Simulation summary

- Y4AsSb3 in Cmmm: mBEEF E_form -1.4 eV atom⁻¹